First-principles data

Within r2SCANh, Sn2As2Te5 [P-3m1, No. 164] (under biaxial strain of -1% in the (0001) plane) (remark: doubtful) is found to have a calculated direct gap E_g,dir of 0.467 eV.

Ti6TaAl5 [P2/m, No. 10] was studied in GGA-PBEsol, where its electronic DOS in a window of about ±0.4 eV centered on the Fermi energy equals 0.835 states/eV per atom.